Calculated properties

## CSi2Ti2Y2 [I4/mmm, no. 139]
DFT-r2SCAN results
per-atom electron population of the occupied Y(4d) states: 2.1
centroid of the occupied Y 4d PDOS (EF = 0): -2.53 eV
per-atom electron population of the occupied Ti(3d) states: 2.8
centroid of the occupied Ti 3d PDOS (EF = 0): -2.57 eV
per-atom electron population of the occupied Si(3p) states: 3.2
centroid of the occupied Si 3p PDOS (EF = 0): -2.58 eV

## YInO3 [R-3c]
DFT-r2SCAN results
electron effective mass m*: 0.44 m_e

## AgLaSn [P-6m2, no. 187]
DFT-r2SCAN results
orbital-resolved DOS at EF for La 5d (eV⁻¹ per La atom): 1.37
orbital-resolved DOS at EF for La 4f (eV⁻¹ per La atom): 0.078
orbital-resolved DOS at EF for Ag 4d (eV⁻¹ per Ag atom): 0.047
orbital-resolved DOS at EF for Sn 5s (eV⁻¹ per Sn atom): 0.008
orbital-resolved DOS at EF for Sn 5p (eV⁻¹ per Sn atom): 0.28

## Au3IrZn4 [P4/mmm, no. 123]
DFT-r2SCAN results
interband ε2 at 0.5 eV: 75
interband ε2 at 0.75 eV: 58
interband ε2 at 1 eV: 40
interband ε2 at 1.25 eV: 31
interband ε2 at 1.5 eV: 23
interband ε2 at 2 eV: 13

## Co3O2F4 [C2/m]
r²SCAN+U results
per-atom electron population of the occupied Co(3d) states: 6.9
DOS-weighted average of E − E_VBM over occupied Co 3d states: -4.03 eV
per-atom electron population of the occupied O(2p) states: 5.0
DOS-weighted average of E − E_VBM over occupied O 2p states: -2.96 eV
per-atom electron population of the occupied F(2p) states: 5.7
DOS-weighted average of E − E_VBM over occupied F 2p states: -4.75 eV

## Ca4RhZn [C2/c, no. 15]
DFT-r2SCAN results
C_abs/V of a small sphere in water (400–700 nm): 39 μm²/μm³
C_abs/V of a small sphere in water (700–1350 nm): 6.0 μm²/μm³

## Br5K4Tl [I4/m, no. 87]
r²SCAN+rVV10 results
dNN(K–Br): 3.26 Å
dNN(Tl–Br): 3.28 Å

## C12H20CoN2O12 [P-1, no. 2]
r²SCAN+U+rVV10 results
Pugh's ratio B/G: 3.16
longitudinal wave speed cL: 4.30 km s⁻¹
vt: 2.03 km s⁻¹
average sound velocity: 2.29 km s⁻¹
Debye temperature: 332 K
κph,min: 1.1 W/m-K

## Ag5IO6 [R-3c]
r²SCAN shifted to the HSE06 gap results
index of refraction at 589 nm for light polarized perpendicular to the c-axis: 2.67
n (E ∥ c, λ = 589 nm): 2.54

## Y3Ge2Se [Immm]
DFT-r2SCAN results
ε1 at 633 nm: 2.0
ε″(633 nm): 8.5

## Al3CuGe2La3 [P-62m, no. 189]
DFT-r2SCAN results
ε1 at 633 nm: 4.5
ε″(633 nm): 30

## F8NpRbTl2 [I-4m2, no. 119]
DFT-r2SCAN results
formation energy per atom: -3.0 eV per atom